Simulation summary

We ran LAK on r²SCAN geometries on a Zn atom (bonded to 4 O; 3.30 Å from the defect) at an O vacancy with one H 2.6 Å away (charge -1; as H on metal; the missing O was bonded to 1 Ga and 2 Zn; the metals nearest to the vacant site are Zn at 1.4 Å, Zn at 1.5 Å, Zn at 1.8 Å, Ga at 2.5 Å and Zn at 2.9 Å) in amorphous Ga-Zn-O with Ga:Zn = 1:5 (remark: such values missed their lab check; a learned potential made the glass; it may ionize in a larger cell; metals trap two of the electrons, and in HSE06 such forms are almost never as stable as charge +1) and found that its ⁶⁷Zn quadrupolar coupling constant C_Q is -24.4 MHz.
When a Zn atom (bonded to 4 O; 3.39 Å from the defect) at an O vacancy holding one H (charge -1; as H on metal; the missing O was bonded to 1 In and 2 Ga; nearest metals In at 1.8 Å, Ga at 1.8 Å, Ga at 2.4 Å, Zn at 2.8 Å and In at 2.9 Å) in amorphous In-Ga-Zn oxide (In:Ga:Zn = 2:3:1) is calculated with r²SCAN (remark: such values missed their lab check; a learned potential made the glass; metals trap two of the electrons, and in HSE06 such forms are almost never as stable as charge +1; the sign means little, as η is near 1), the ⁶⁷Zn quadrupolar coupling constant C_Q is -18.6 MHz and the EFG tensor asymmetry is 0.94.
We ran r²SCAN on a Zn atom (bonded to 4 O at 1.92 to 2.02 Å) (the lower in coupling of 2 such) in amorphous Ga-Zn-O with Ga:Zn = 1:1 (no defects, quench #4) (remark: such values missed their lab check; a learned potential made the glass) and found that its ⁶⁷Zn quadrupolar coupling constant C_Q is -19.8 MHz and its EFG tensor asymmetry is 0.71.
We ran r²SCAN on a Zn atom (bonded to 4 O; 3.47 Å from the defect) at an O vacancy holding one H (charge -1; as H on metal; the missing O was bonded to 1 Ga and 3 Zn; nearest metals Ga at 1.8 Å, Zn at 2.1 Å, Zn at 2.2 Å, Zn at 2.8 Å and Zn at 3.2 Å) in amorphous Ga-Zn-O with Ga:Zn = 1:2 (remark: such values missed their lab check; a learned potential made the glass; metals trap two of the electrons, and in HSE06 such forms are almost never as stable as charge +1) and found that its ⁶⁷Zn quadrupolar coupling constant C_Q is 33.8 MHz and its EFG tensor asymmetry is 0.73.
We ran LAK on r²SCAN geometries on a Zn atom (bonded to 4 O; 3.28 Å from the defect) at interstitial H (charge -1; as a hydroxyl; nearest metals Zn at 2.2 Å, Zn at 2.4 Å, Zn at 2.5 Å, In at 2.7 Å and In at 2.7 Å) in amorphous In-Zn-O with In:Zn = 1:2 (remark: such values missed their lab check; a learned potential made the glass; metals trap two of the electrons, and in HSE06 such forms are almost never as stable as charge +1; includes a lasting rearrangement of the glass) and found that its ⁶⁷Zn quadrupolar coupling constant C_Q is -14.2 MHz.
We ran LAK on r²SCAN geometries on a Zn atom (with a share of the trapped electrons; neighbours O at 1.93, 2.00 and 2.08 Å; nearest metal In at 2.52 Å; 1.8 Å from the defect) at an O vacancy with one H 2.7 Å away (charge -1; as H on metal; the missing O was bonded to 1 In, 1 Ga and 1 Zn; the metals nearest to the vacant site are Zn at 1.8 Å, In at 1.8 Å, In at 2.8 Å, In at 2.9 Å and Ga at 3.1 Å) in amorphous In-Ga-Zn-O (In:Ga:Zn = 4:2:3) (remark: such values missed their lab check; a learned potential made the glass; metals trap two of the electrons, and in HSE06 such forms are almost never as stable as charge +1) and found that its ⁶⁷Zn quadrupolar coupling constant C_Q is 16.5 MHz and its EFG tensor asymmetry is 0.51.
We ran r²SCAN on a Zn atom (bonded to 4 O at 1.93 to 1.99 Å) in amorphous In-Ga-Zn-O (In:Ga:Zn = 2:1:3) (no defects, quench #4) (remark: such values missed their lab check; a learned potential made the glass) and found that its ⁶⁷Zn quadrupolar coupling constant C_Q is -9.8 MHz and its EFG tensor asymmetry is 0.88.
We ran HSE06 on r²SCAN geometries on a Zn atom (bonded to 5 O at 2.00 to 2.48 Å) in amorphous In-Ga-Zn-O (In:Ga:Zn = 5:1:3) (no defects, quench #6) (remark: such values missed their lab check; a learned potential made the glass) and found that its ⁶⁷Zn quadrupolar coupling constant C_Q is 9.8 MHz.